First-principles data

When a sheet of nickel(II) selenide [R-3m] (thickness of 4 layers) is calculated with optB86b-vdW, the density of states within about 0.2 eV of the Fermi energy is 0.764 states/eV per atom.
When the (100) surface of PdNiGeSi [Pmn21] (6.7 Å film) is calculated with DFT-r2SCAN, the density of states within about 0.2 eV of the Fermi energy is 0.395 states/eV per atom.
We ran vdW-DF3-opt1 on the (11-20) surface of kotulskite (PdTe) [P63/mmc] (8.3 Å film) and found that its density of states within about 0.2 eV of the Fermi energy is 0.518 states/eV per atom.
We ran r²SCAN+rVV10 on Hg1 Pt1 (110) [P4/mmm] (8.4 Å thin film) and found that its density of states within about 0.2 eV of the Fermi energy is 0.350 states/eV per atom.
We ran DFT-r2SCAN on the (110) surface of Pt2NiAg [P4/mmm] (3.9 Å film) and found that its density of states within about 0.2 eV of the Fermi energy is 0.967 states/eV per atom, its spin polarization ratio near the Fermi energy is -58.66 % and its highest spin moment of any atom is 1.196 μB.
We ran SOGGA on Cu1 Sn2 Sr1 (001) [Cmcm] (6.8 Å thin film) (remark: doubtful) and found that its density of states within about 0.2 eV of the Fermi energy is 0.618 states/eV per atom.
We ran DFT-HSE06 on Al1 Mn5 Nb4 (110) [P4/mmm] (6.4 Å thin film) and found that its density of states within about 0.2 eV of the Fermi energy is 0.446 states/eV per atom, its spin polarization ratio near the Fermi energy is -11.96 % and its highest spin moment of any atom is 3.641 μB.
We ran TM on Na1 S2 Zr1 (11-20) [R-3m] (5.4 Å thin film) and found that its density of states within about 0.2 eV of the Fermi energy is 0.245 states/eV per atom.
When a (110) film of Ca1 Cu1 Ga1 La1 (≈10-Å-thick layer) is calculated with DFT-r2SCAN, the density of states within about 0.2 eV of the Fermi energy is 0.502 states/eV per atom.
When Co1 Ge2 Zr3 (100) [Pnma] (5.3 Å thin film) is calculated with DFT-HSE06, the density of states within about 0.2 eV of the Fermi energy is 0.583 states/eV per atom.
We ran DFT-HSE06 on the (10-11) surface of Mg4Pt2Ag [R-3m] (11.5 Å film) (remark: doubtful) and found that its density of states within about 0.2 eV of the Fermi energy is 0.307 states/eV per atom.
We ran DFT-HSE06 on S2 Sc6 Se3 Si1 (010) [C2/m] (11.2 Å thin film) and found that its density of states within about 0.2 eV of the Fermi energy is 0.454 states/eV per atom.
When Cu1 Si1 Y1 (11-20) [P-6m2] (16.3 Å thin film) is calculated with TM, the density of states within about 0.2 eV of the Fermi energy is 0.570 states/eV per atom.
We ran SG4 on the (100) surface of Ag8Ga [I4/mmm] (8.5 Å film) and found that its density of states within about 0.2 eV of the Fermi energy is 0.342 states/eV per atom.
When Al5 Cu1 Ru4 (101) [P4/mmm] (11.8 Å thin film) is calculated with BEEF-vdW, the density of states within about 0.2 eV of the Fermi energy is 0.660 states/eV per atom.
When Hf5 Sb2 Sn1 (101) [I4/mcm] (10.0 Å thin film) is calculated with DFT-PBEsol, the density of states within about 0.2 eV of the Fermi energy is 0.874 states/eV per atom.
We ran DFT-HSE06 on Ir3 Ti4 V1 (100) [I4/mmm] (6.5 Å thin film) and found that its density of states within about 0.2 eV of the Fermi energy is 0.317 states/eV per atom, its spin polarization ratio near the Fermi energy is 30.13 % and its highest spin moment of any atom is 2.707 μB.
We ran DFT-HSE06 on the (11-20) surface of Mg4Ir2GeSi [P-6m2] (10.5 Å film) and found that its density of states within about 0.2 eV of the Fermi energy is 0.364 states/eV per atom.
We ran DFT-r2SCAN on a (110) film of Co1 Cu1 Ni1 Ti1 (roughly 8 Å in thickness, outermost Cu sites occupied by Mo) and found that its density of states within about 0.2 eV of the Fermi energy is 0.885 states/eV per atom.
We ran DFT-r2SCAN on Mo1 Ta3 [Immm] and found that its density of states within about 0.2 eV of the Fermi energy is 0.878 states/eV per atom and its Fermi-surface average of v_F is 4.965 10⁵ m/s.
We ran vdW-DF2 on Al2 Cu1 Ni2 [P3m1] and found that its density of states within about 0.2 eV of the Fermi energy is 0.492 states/eV per atom.
When a (100) film of HfRhPtIn (about 8 Å thick, with Pb for the outermost In) is calculated with DFT-HSE06, the density of states within about 0.2 eV of the Fermi energy is 0.558 states/eV per atom.
When pyrite-type rhodium dioxide (110) (10.2 Å thin film) is calculated with DFT-HSE06, the density of states within about 0.2 eV of the Fermi energy is 0.514 states/eV per atom.
We ran HISS on Mo3 V5 (110) [P4/mmm] (8.5 Å thin film) and found that its density of states within about 0.2 eV of the Fermi energy is 0.664 states/eV per atom.